Computed values

Task: estimate the r²SCAN+D3(BJ) result for Zr2Sn2S7Se [Pm].
Answer: E_f -1.15 eV per atom

Task: estimate the HSE06 hybrid DFT result for the (100) surface of Ca4Sb2N [I4/mmm] (4.7 Å film) (remark: doubtful).
Answer: density of states N(E) averaged over approximately E_F ± 0.2 eV 0.700 states/eV per atom

Task: estimate the r2SCAN meta-GGA result for CaAlF6 [Fm-3m].
Answer: a 8.077 Å

Task: estimate the DFT-LDA result for the (11-20) Al4PAs3 surface [P3m1] (film thickness 7.9 Å).
Answer: E_vac − E_VBM 5.70 eV